DFT results

Compound & Symmetry & Case & Theory & Result \\
\hline
PO2F & P212121, No. 19 & - & r2SCAN+rVV10 & highest phonon frequency ω_max 1428 cm^-1; highest LO phonon frequency at Γ 1428 cm^-1; mean vibrational frequency 522 cm^-1; Debye temperature from the mean phonon frequency 1001 K; maximum phonon gap 193 cm^-1; ZPVE 97.0 meV/atom \\
Ba2CaSnS4 & P2/m, No. 10 & holes & HSE06 + spin-orbit coupling & S (600 K, doping 1e+18 cm⁻³) 662 μV K⁻¹; S (600 K, doping 1e+19 cm⁻³) 465 μV K⁻¹; S (600 K, doping 1e+20 cm⁻³) 281 μV K⁻¹; S (600 K, doping 1e+21 cm⁻³) 127 μV K⁻¹ \\
LiAlP2S6 & C2/c, No. 15 & at T = 300 K & r2SCAN+rVV10 & κ_lat 4.1 W m⁻¹ K⁻¹; isotopically pure lattice thermal conductivity 4.2 W m⁻¹ K⁻¹; lattice thermal conductivity of a polycrystal with 100 nm grains 3.0 W m⁻¹ K⁻¹; phonon thermal diffusivity 2.5 mm²/s; isochoric volumetric heat capacity 1.69 MJ/(m³ K); anharmonic linewidth/frequency (heat-capacity-weighted, %) 2.8 \\
Ca3Ga2P4 & C2/c, No. 15 & holes & HSE06 + spin-orbit coupling & largest ratio of power factor to scattering time at 300 K 2.6 ×10¹⁰ W/(m K² s); largest ratio of power factor to scattering time at 600 K 7.1 ×10¹⁰ W/(m K² s); largest ratio of power factor to scattering time at 900 K 14 ×10¹⁰ W/(m K² s) \\
CaCuO2 & Cmmm, No. 65 & - & DFT-r2SCAN & vib. free energy (50 K) 55 meV/atom; vib. free energy (100 K) 54 meV/atom; vib. free energy (200 K) 44 meV/atom; vib. free energy (298 K) 26 meV/atom; vib. free energy (600 K) -69 meV/atom; vib. free energy (1000 K) -251 meV/atom \\
Ba2MgGa2P4 & C2/m & - & DFT-r2SCAN & square root of the per-axis mean-square displacement (MSD) of Ba at 0 K 0.042 Å; square root of the per-axis mean-square displacement (MSD) of Mg at 0 K 0.070 Å; square root of the per-axis mean-square displacement (MSD) of Ga at 0 K 0.045 Å; square root of the per-axis mean-square displacement (MSD) of P at 0 K 0.053 Å \\
Mg3HfZr2N6 & C2/m & - & DFT-r2SCAN & pressure shift rate of the highest-frequency vibrational mode 3.2 cm-1/GPa; mode Grüneisen parameter of the highest-frequency phonon 0.93; minimum mode Grüneisen parameter for frequencies at or above 50 cm-1 0.82; K 191 GPa \\
ZrP2O6F2 & P-3m1, No. 164 & - & r2SCAN+rVV10 and r2SCAN & frequency of the most intense IR-active phonon 1099 cm^-1; integrated molar absorption coefficient of the strongest IR band 7162 km/mol; total infrared intensity 11068 km/mol; ωLO,max 1291 cm^-1 \\